DFT results

| Formula | Space group | Case | Method | Wire-grid PER at 248 nm [dB] | Wire-grid polarizer transmittance at 248 nm [%] |
|---|---|---|---|---|---|
| LuHfAu4 | P4/mmm | - | Meep, on r2SCAN | 34.8 | 44 |
| TlPbTiTaS6 | No. 11 | - | Meep, on r2SCAN with the gap of HSE06 | 43.0 | 41 |
| Ta2Nb2C3S2 | R3m | - | Meep, on r2SCAN+D4 | 38.7 | 42 |
| Ag2GaBSe4 | No. 82 | - | Meep, on r2SCAN with the gap of HSE06 | 42.1 | 40 |
| BiCl3 (bismuth chloride) | No. 167 | gap: G0W0, wavelength: 248, period: 100, width: 30, height: 150 | Meep, on r2SCAN with the gap of G0W0 from r2SCAN | 19.0 | 52 |
| La3RuN4F | No. 140 | - | Meep, on r2SCAN+rVV10 | 35.0 | 44 |
| AgBi8Cu7O8S8 | No. 115 | - | Meep, on r2SCAN+rVV10 with the gap of HSE06 | 57.1 | 40 |
| AgBi4Cu3O4Se4 | No. 111 | - | Meep, on r2SCAN+rVV10 with the gap of HSE06 | 44.3 | 41 |